H-terminated Si0.5Ge0.5(100)-(2×1) with one H per dimer atom, etch step (*Ge)2GeH2 → the surface without it + GeH2(g) (GeH2 leaving; once the site has reacted with 1 H2), 1.22 nm² slab model by HSE06-D3(BJ)//r2SCAN+rVV10 (remark: r2SCAN+rVV10 missed its lab check on desorption; one random arrangement of the alloy) -> ΔE_rxn (to separated products) 4.17 eV
decomposition of adsorbed CH3OH to adsorbed CH3 and adsorbed OH on the Ir(100) surface by RPBE//rev-vdW-DF2 (remark: not checked against measurements) -> reaction energy relative to isolated adsorbed species, without coadsorbate interactions -0.44 eV
hydroxylated rutile SnO2(110), with 4.7 terminal OH and 4.7 bridging OH per nm², reaction O-H* + O-GaEt2* → (O)2GaEt* + C2H6 (later ligand exchange; following O-H* + GaEt3 → O-GaEt2* + C2H6; the grafted Ga is bonded to one O and one OH of the surface), 1.29 nm² cell by HSE06-D3(BJ)//r2SCAN+rVV10 (remark: not checked against measurements; sensitive to the slab's thickness) -> reaction energy to the separated products at the best site found 0.31 eV
the reaction cyclo[C(CH2CH3)(SiCl)CHCHCHCH]* → (EtCp)* + SiCl* on Co/Si-terminated CoSi2(110) by rev-vdW-DF2 (remark: not checked against measurements) -> reaction energy relative to isolated adsorbed species, without coadsorbate interactions -0.36 eV
surface reaction C2H4* → CH2CH* + H* on aluminum-terminated D023-ZrAl3(110) by rev-vdW-DF2 (remark: not checked against measurements) -> reaction energy relative to isolated adsorbed species, without coadsorbate interactions 0.28 eV
fragmentation of surface-bound SiH2CH2CHCH2 into CH2CHCH2 and SiH2 adsorbates on NiSi(010) (Ni and Si in the terminating layer, unit cell edges b < a < c) by RPBE//rev-vdW-DF2 (remark: not checked against measurements) -> reaction energy relative to isolated adsorbed species, without coadsorbate interactions -0.02 eV
fluorinated α-Al2O3(0001), θ(F) = 15.3 nm⁻², ligand transfer F* + BI3 → I* + BFI2, which hands I to a top Al atom (originally bonded to 3 O and 3 F), A = 1.37 nm² per surface cell by rev-vdW-DF2//r2SCAN+rVV10 (remark: not checked against measurements; a surface atom is also pulled from its site; the product has a lower form) -> E_rxn, isolated reactants to isolated products 1.90 eV, desorption energy of the gaseous reaction product 0.40 eV
the reaction HCOOH* → COOH* + H* on Ru(0001) precovered with 1.9 chd per nm², 1.59 nm² cell, chd: 1,3-cyclohexadiene by r2SCAN+rVV10//rev-vdW-DF2 (remark: not checked against measurements) -> reaction energy relative to isolated adsorbed species, without coadsorbate interactions -1.04 eV
the reaction Pt(cod)* + O* → Pt(cyclo[CH2CH2CHCHCH2CHCHCH])* + OH* on Pt(111), cod: 1,5-cyclooctadiene by rev-vdW-DF2 (remark: this method puts whole depositions too far uphill) -> reaction energy relative to isolated adsorbed species, without coadsorbate interactions 0.30 eV
the reaction Al(CH3CH(CH2)CH3)(Cp)* → Al(Cp)* + CH3CH(CH2)CH3* on Al/Cu-terminated θ-CuAl2(101) by RPBE//rev-vdW-DF2 (remark: this method puts whole depositions too far uphill) -> reaction energy relative to isolated adsorbed species, without coadsorbate interactions -0.56 eV
hydroxylated bixbyite In2O3(111) with 3.4×10¹⁴ cm⁻² bridging OH groups, reaction O-H* + GaCl3 → O-GaCl2* + HCl (first ligand exchange), lateral cell area of 1.78 nm² by ωB97M-V//r2SCAN+rVV10 (remark: not checked against measurements; other bonds change too) -> energy of reaction between isolated reactants and isolated products -1.10 eV, reaction energy from separated reactants to adsorbed products, before desorption -1.25 eV, energy cost of desorbing the gaseous product from the surface 0.15 eV
reaction Ti(CH3CH(CH3)O)2* → Ti(CH3CH(CH3)O)* + CH3CH(CH3)O* on Si/Ti-terminated Ti5Si3(0001) by RPBE//rev-vdW-DF2 (remark: this method puts whole depositions too far uphill; the program warned about an electronic state) -> reaction energy relative to isolated adsorbed species, without coadsorbate interactions -0.18 eV
MgSiO3 (amorphous), reaction Si-O + HBr → Si-Br + H-O of one molecule with one Si-O bond, at one 1.66 Å bond picked for a low transition state and for a low product, with the attacked Si bonded to 4 O, and the leaving O to 1 Si and 2 Mg at angles of 93° and 115° to the bond by rev-vdW-DF2 on r2SCAN+rVV10 geometries (remark: the same calculation in r2SCAN+rVV10 missed its lab check on reaction energies; a learned potential made the glass; other bonds change too; the search is unsure in glasses with a metal; the molecule splits at another bond first; the attacked bond doesn't fully break; counted from a lower form of the glass) -> net reaction energy E_rxn (reference: molecule in vacuum and empty glass matrix, negative values favorable) 0.65 eV
reaction Ti(CH3)2Cp2* → Ti(CH2)(CH3)Cp2* + H* on N/Ti-terminated TiN(100) by r2SCAN+rVV10//rev-vdW-DF2 (remark: this method puts whole depositions too far uphill) -> reaction energy relative to isolated adsorbed species, without coadsorbate interactions 0.77 eV
Ge(111) with a single bromine atom chemisorbed on each first-layer germanium atom, etch step (*Ge)2GeBr2 → the surface without it + GeBr2(g) (GeBr2 leaving; once the site has reacted with 1 HBr), 1.25 nm² slab model by HSE06-D3(BJ)//r2SCAN+rVV10 (remark: r2SCAN+rVV10 missed its lab check on desorption; includes the relief of any strain from the step before; includes the strain of a crowded layer) -> ΔE_rxn (to separated products) 0.93 eV, energy required to desorb the volatile reaction product 0.70 eV
elementary step *CH3I → *CH3 + *I on the Si/Ti-terminated (131) facet of TiSi2 (C54 structure, a < b < c) by optB88-vdW//rev-vdW-DF2 (remark: not checked against measurements) -> reaction energy relative to isolated adsorbed species, without coadsorbate interactions -1.55 eV
reaction Al(CH3)Cl2* → AlCl2* + CH3* on Al/Cu-terminated η2-CuAl(001) (axes b < c < a) by rev-vdW-DF2 (remark: this method puts whole depositions too far uphill) -> reaction energy relative to isolated adsorbed species, without coadsorbate interactions 0.29 eV
Ni(CO)* → Ni* + CO* on the Al-terminated (100) surface of NiAl by optB88-vdW//rev-vdW-DF2 (remark: this method puts whole depositions too far uphill) -> reaction energy relative to isolated adsorbed species, without coadsorbate interactions 0.16 eV
GeS2 (amorphous), reaction S-S + H2 → S-H + H-S of one molecule with one S-S bond, at one 2.06 Å bond picked for a low transition state, for a low product and as typical, with the attacked S bonded to 1 S and 1 Ge, and the leaving S to 1 S and 1 Ge at an angle of 101° to the bond by PBE0-D3(BJ) on r2SCAN+rVV10 geometries (remark: the same calculation in r2SCAN+rVV10 missed its lab check on reaction energies; a learned potential made the glass) -> net reaction energy E_rxn (reference: molecule in vacuum and empty glass matrix, negative values favorable) -1.30 eV
borosilicate glass with four B to 15 Si (modelled as Si30B8O72), reaction Si-O + NH3 → Si-NH2 + H-O of one molecule with one Si-O bond, at one 1.63 Å bond picked for a low transition state and for a low product, with the attacked Si bonded to 4 O, and the leaving O to 1 B and 1 Si at an angle of 137° to the bond by r2SCAN+rVV10 (remark: this method missed its lab check on reaction energies; the glass is a bond-switching model) -> net reaction energy E_rxn (reference: molecule in vacuum and empty glass matrix, negative values favorable) -0.35 eV
La2Si2O7 (amorphous), reaction Si-O + HCl → Si-Cl + H-O of one molecule with one Si-O bond, at one 1.6 Å bond between the attacked Si (bonded to 4 O) and the leaving O (bonded to 1 Si and 2 La, at 95° and 116° to the bond), selected for its low transition state by PBE0-D3(BJ) on r2SCAN+rVV10 geometries (remark: the same calculation in r2SCAN+rVV10 missed its lab check on reaction energies; a learned potential made the glass; other bonds change too; the search is unsure in glasses with a metal; the molecule falls apart with no barrier; the attacked bond doesn't fully break) -> net reaction energy E_rxn (reference: molecule in vacuum and empty glass matrix, negative values favorable) 0.23 eV
GeO2 (amorphous), reaction Ge-O + NH3 → Ge-NH2 + H-O of one molecule with one Ge-O bond, one bond selected for low E_product, r = 1.76 Å, θ(Ge–O–Ge) = 142°, nearest neighbors of attacked Ge: 4 O, of leaving O: 2 Ge by r2SCAN on r2SCAN+rVV10 geometries (remark: the same calculation in r2SCAN+rVV10 missed its lab check on reaction energies; a learned potential made the glass) -> net reaction energy E_rxn (reference: molecule in vacuum and empty glass matrix, negative values favorable) -0.62 eV
SiBr3Cl* → SiBr2Cl* + Br* on the Mo/Si-terminated (110) surface of tetragonal MoSi2 by optB88-vdW//rev-vdW-DF2 (remark: not checked against measurements) -> reaction energy relative to isolated adsorbed species, without coadsorbate interactions -0.55 eV
the reaction SiH3CH3* → SiH2CH3* + H* on Ru/Si-terminated CsCl-type RuSi(110) precovered with 2.1 tmm per nm², 0.97 nm² cell, tmm: trimethylenemethane by rev-vdW-DF2 (remark: not checked against measurements; it may split as it lands) -> reaction energy relative to isolated adsorbed species, without coadsorbate interactions -0.14 eV